Q: What does transition-state theory on optB88-vdW//r2SCAN+rVV10 give for the reaction [C6H6N]* + HfCl4 → Cl* + [C6H6N]HfCl3 at a full inhibitor layer of aniline (bound by aniline + NH2* → C6H6N* + NH3; 3.8 per nm²) on aminated monoclinic HfO2(001), with 3.8 bridging NH2 and 3.8 bridging OH per nm² (1.06 nm² cell, gas at 10 Pa) (remark: not checked against measurements; no saddle was found; the products lie above the transition state; the slab has a lower form; with estimated vibrations)?
A: The log10 of the reaction probability per collision (250 °C) is -9.9.

Task: estimate the rev-vdW-DF2//r2SCAN+rVV10 result for the reaction [C6H6N]* + Ru(EtCp)2 → EtCp* + [C6H6N]Ru(EtCp) (Ru(EtCp)2 = bis(ethylcyclopentadienyl)ruthenium) at a full inhibitor layer of aniline (bound by aniline → C6H6N* + ½ H2; 5.4 per nm²), less one molecule per cell, on clean Cu(111) surface (surface cell area 1.48 nm²) (remark: not checked against measurements; a surface atom is drawn up, over an unknown barrier).
Answer: reaction energy (from the separated reactants to the separated products) 3.63 eV

Task: estimate the transition-state theory on rev-vdW-DF2//r2SCAN+rVV10 result for the reaction MoOCl4 → MoOCl3* + Cl* at a full inhibitor layer of butanethiol (bound by BuSH → C4H9S* + ½ H2; 6.1 per nm²), less one molecule per cell, on bare W(110) (1.48 nm² cell, gas at 10 Pa) (remark: not checked against measurements; from a constrained structure, not a true saddle; other bonds change too; the inhibitors move aside, over an unknown barrier; the reference layer relaxed to a lower form; with estimated vibrations).
Answer: Arrhenius activation energy of the reaction from the adsorbed state (400 °C) 0.14 eV, log10 of the rate constant of the reaction from the adsorbed state in s⁻¹ (400 °C) 12.2, log10 of the reverse rate constant in s⁻¹ (400 °C) 8.5 and log10 of the forward rate per site in s⁻¹, ignoring the reverse reaction (400 °C) 4.1

Task: estimate the r2SCAN+rVV10 result for the reaction Hf(NMe2)4 → C8H23HfN4* + H* (by C-H scission; Hf(NMe2)4 = tetrakis(dimethylamido)hafnium) at a full inhibitor layer of p-toluidine (bound by toluidine → C7H8N* + ½ H2; 1.9 per nm²), less one molecule per cell, on clean Ru(0001) surface (surface cell area 1.57 nm²).
Answer: reacting C-H distance at the transition state 1.47 Å, reacting H-Ru distance at the transition state 1.69 Å and reacting C-Ru distance at the transition state 2.28 Å

Q: What does rev-vdW-DF2//r2SCAN+rVV10 give for bis(acetylacetonato)dicarbonylruthenium adsorbed on amorphous Al2O3 film surface with an areal OH density of 7.2/nm² (surface cell area 2.22 nm²) (remark: not checked against measurements; one patch of a glass that a learned potential made; the slab has a lower form)?
A: The molecular adsorption energy (negative if bound) is -1.31 eV.

Q: What does transition-state theory on rev-vdW-DF2//r2SCAN+rVV10 give for the reaction MoOCl4 → MoOCl3* + Cl* at a full inhibitor layer of butanethiol (bound by BuSH → C4H9S* + ½ H2; 5.6 per nm²), less one molecule per cell, on clean TiN(100) (surface cell area 1.78 nm², p = 10 Pa) (remark: not checked against measurements; from a constrained structure, not a true saddle; the adsorbed precursor is ionized, so this holds only at about one per cell; the inhibitors move aside, over an unknown barrier; the reference layer relaxed to a lower form; the top may be a constrained point on the way into the layer; with estimated vibrations)?
A: The log10 of the rate constant of the reaction from the adsorbed state in s⁻¹ (400 °C) is 8.5.

Q: What does r2SCAN+rVV10 give for the reaction O-H* + Ni(dmap)2 → O-Ni(dmap)* + Hdmap (Ni(dmap)2 = bis(1-dimethylamino-2-propoxo)nickel) on SiOCH model surface of methylated a-SiO2 (2.8 Si-CH3/nm², 1.4 OH/nm²) (surface cell area 1.45 nm²) (remark: one patch of a glass that a learned potential made; the slab may have a lower form)?
A: The Bader charge of the reacting H atom at the transition state is 0.64 e, the Bader charge of the reacting Ni atom at the transition state is 1.15 e and the Bader charge of the reacting N atom at the transition state is -1.05 e.

Q: What does HSE06-D3(BJ)//r2SCAN+rVV10 give for bis(ethylcyclopentadienyl)ruthenium adsorbed on a full inhibitor layer of butanethiol (bound by BuSH + NH2* → C4H9S* + NH3; 3.4 per nm²), less one molecule per cell, on (2×1)-reconstructed Si(100) with each dimer capped by one NH2 and one H (NH2 groups all on the same side of the row) (surface cell area 1.18 nm²) (remark: not checked against measurements; crowded by its periodic images)?
A: The molecular adsorption energy (negative if bound) is -1.17 eV.

Task: estimate the transition-state theory on optB88-vdW//r2SCAN+rVV10 result for Mo(CO)6 adsorbed on a full inhibitor layer of acetic acid (bound by AcOH → C2H3O* + O* + ½ H2; 3.9 per nm²) on bare Mo(110) (1.54 nm² cell, gas at 10 Pa) (remark: not checked against measurements; with estimated vibrations).
Answer: log10 of the equilibrium fractional coverage by the intact molecule, ignoring reactions (250 °C) -6.7

Q: What does optB88-vdW//r2SCAN+rVV10 give for the reaction Ge-H* + MoOCl4 → Ge-(MoOCl4·H)* on Si0.5Ge0.5(100) terminated with OH on the Si atom and H on the Ge atom of every dimer, on alternate sides of the row (surface cell area 1.22 nm²) (remark: r2SCAN+rVV10 missed its lab check on barriers; one random arrangement of the alloy)?
A: The transition-state energy (relative to the separated reactants) is -0.61 eV.

Q: What does transition-state theory on r2SCAN+rVV10 give for H2 adsorbed on a full inhibitor layer of ethanol (bound by EtOH → C2H5O* + ½ H2; 5.4 per nm²) on clean Co(0001) surface (surface cell area 1.47 nm², p = 10 Pa) (remark: this method missed its lab check on layers' densities and losses; a bond of the adsorbed molecule is much longer than in the gas)?
A: The log10 of the equilibrium fractional coverage by the intact molecule, ignoring reactions (250 °C) is -10.0.

Task: estimate the r2SCAN+rVV10 result for tetrakis(dimethylamido)hafnium adsorbed on a full inhibitor layer of acetylacetone (enol) (bound by Hacac + OH* → C5H7O2* + H2O; 2.5 per nm²), less one molecule per cell, on disordered RuO2 on Ru(0001) with an OH density of 3.8 nm⁻² (ruthenium native-oxide model) (surface cell area 1.57 nm²) (remark: not checked against measurements; one patch of a glass that a learned potential made).
Answer: molecular adsorption energy (negative if bound) -1.51 eV

Task: estimate the transition-state theory on r2SCAN+rVV10 result for the reaction Ru(tmm)(CO)3 → Ru(tmm)(CO)2* + CO (Ru(tmm)(CO)3 = tricarbonyl(trimethylenemethane)ruthenium) at a full inhibitor layer of pinacolborane (bound by HBpin + H* → BC6H12O2* + H2; 1.7 per nm²), less one molecule per cell, on non-crystalline Si3N4 with 4.3 surface NH2 and 4.3 surface NH per square nanometer (surface cell area 1.16 nm², p = 10 Pa) (remark: not checked against measurements; its edge-sharing tetrahedra may be unusually reactive; one patch of a glass that a learned potential made; the slab has a lower form; with estimated vibrations).
Answer: Arrhenius activation energy of desorption of the gaseous product (250 °C) 0.26 eV, log10 of the prefactor of desorption of the gaseous product in s⁻¹ (250 °C) 14.2 and log10 of the rate constant of desorption of the gaseous product in s⁻¹ (250 °C) 11.8